{"formula": "AgHg2AlTe4", "sg": "I-4", "xc": "r²SCAN+rVV10", "cell volume per atom [Å^3/atom]": 32}
{"formula": "K2MgTe2", "sg": "Ibam", "xc": "r²SCAN+rVV10", "K0 [GPa]": 19}
{"formula": "Ba₄HgO", "sg": "Cmcm", "xc": "rev-vdW-DF2", "cell volume per atom [Å^3/atom]": 44}
{"formula": "CdZnTe₂", "sg": "I4̄2d", "xc": "r²SCAN+rVV10", "mass density [g/cm³]": 5.72, "E_hull (compound itself excluded from the hull) [meV/atom]": 3, "cohesive energy of the solid [eV/atom]": 2.51}
{"formula": "Hf₃FeCo₈", "sg": "R3m", "xc": "r2SCAN", "calculated energy band gap [eV]": 0.0}
{"formula": "W₃Mo₄", "sg": "I4/mmm", "xc": "r²SCAN, with independent particles", "k (film, λ = 193 nm)": 3.37, "film n at 193 nm": 1.16, "thickness for OD 3 at 193 nm [nm]": 32}
{"formula": "KSbSe₂", "sg": "P1̄", "xc": "r²SCAN+rVV10", "magnetization M [μB/atom]": 0.0}
{"formula": "NiPdSi₂", "sg": "Pmc2₁", "xc": "r²SCAN+rVV10", "mass density [g/cm³]": 6.95, "E_hull (compound itself excluded from the hull) [meV/atom]": 30, "cohesive energy of the solid [eV/atom]": 5.24, "DOS(EF) [per eV per atom]": 0.25}
{"formula": "InAl₂N₃", "sg": "Cmc2₁", "xc": "HSE06", "calculated Eg^dir [eV]": 3.55, "mass density [g/cm³]": 4.94, "E_hull (compound itself excluded from the hull) [meV/atom]": 34}
{"formula": "NbVO₅", "sg": "P4/n", "xc": "r²SCAN+U+rVV10", "phonon thermal conductivity at 300 K in the direction of best heat conduction, from r2SCAN+U with van der Waals interactions [W m-1 K-1]": 6.36}
{"formula": "lithium calcium orthosilicate", "sg": "I4̄2m", "xc": "r²SCAN+rVV10", "enthalpy of formation [eV/atom]": -3.0}
{"formula": "InV₃O₉", "sg": "C2/c", "xc": "Meep, on r²SCAN+U with the gap of HSE06", "wire-grid polarisation extinction ratio for 365 nm light [dB]": 0.0, "optical transmission through the wire-grid polarizer (WGP) at 365 nm [%]": 96}